Calculated properties

1. PtS₂ (#166): r2SCAN+rVV10 and r2SCAN hole polaron mass 1.3 m_e
2. SrPt4As6 (C2/c): GW (G₀W₀@HSE06) theoretical band gap 0.45 eV
3. CaMg2(PO4)2 (P-3), at 600 K: DFT-r2SCAN frequency below which heat is carried (50%) 82 cm-1
4. HgZn₂Te₃ (#9): r2SCAN+rVV10 rms displacement at 298 K (Hg, a) 0.162 Å, rms displacement at 298 K (Hg, b) 0.164 Å, rms displacement at 298 K (Hg, c) 0.168 Å, rms displacement at 298 K (Zn, a) 0.132 Å, rms displacement at 298 K (Zn, b) 0.130 Å, rms displacement at 298 K (Zn, c) 0.131 Å